Computed values

| Compound | Symmetry | Theory | Result |
|---|---|---|---|
| RbMnFeCl5 (rubidium manganese iron chloride) | C2/c | r²SCAN+U+rVV10 | valence-band hole effective mass at an angle of 9° to c 4.9 m₀; m*h,b 5.2 m₀; hole effective mass mh* at 9° from the (100) normal 10 m₀ |
| MgMn2AlGe2 (magnesium manganese aluminum germanide) | P4mm | DFT (r2SCAN) | Mg-site Vzz -1.04 ×10²¹ V/m²; ηQ(Mg) 0.00; Mg NQCC (absolute value) 5.01 MHz; highest pure quadrupole resonance frequency of magnesium 1.50 MHz; Mn-site Vzz -0.70 ×10²¹ V/m²; ηQ(Mn) 0.54 |
| HfPd5Pt6 intermetallic | P2/m | DFT (r2SCAN) | ħω_p (intraband, unscreened) 4.89 eV; lowest principal unscreened plasma frequency 4.26 eV; localised surface plasmon Q factor (−ε1/ε2) for 633 nm light 0.62; solar energy absorption of an opaque layer 28 %; visible transmittance T_vis at a film thickness of 10 nm 20 %; energy width ΔE of the hyperbolic window 0.00 eV |
| Ba2SiSe4 | Ama2 | r²SCAN+rVV10 | average atomic basin volume of barium from Bader analysis 28.5 Å3; average atomic basin volume of silicon from Bader analysis 8.4 Å3; average atomic basin volume of selenium from Bader analysis 38.7 Å3 |
| LaHfIn6 intermetallic | P4/mmm | DFT (r2SCAN) | La 5d projected DOS at the Fermi level (states/eV per La atom) 0.39; La 4f projected DOS at the Fermi level (states/eV per La atom) 0.14; Hf 5d projected DOS at the Fermi level (states/eV per Hf atom) 0.72; In 5s projected DOS at the Fermi level (states/eV per In atom) 0.083; In 5p projected DOS at the Fermi level (states/eV per In atom) 0.21 |
| Rb2YbCdAs2 | P-4m2 | r²SCAN+rVV10 | formation energy from the elements -0.85 eV/atom |
| Co4IrAl5 intermetallic | P4/mmm | DFT (r2SCAN) | unsigned on-site spin magnetic moment (Co, w/ SOC) 0.57 Bohr magnetons |
| Ca2IrGe2 (calcium iridium germanide) | C2/m | DFT (r2SCAN) | shear modulus μ 47.2 GPa; elastic modulus 116 GPa; negative ratio of transverse to axial strain 0.23; ρ 6.47 g/cm3; inverse volume compressibility 70.3 GPa; universal anisotropy index (5G_V/GR + KV/KR − 6) 0.28 |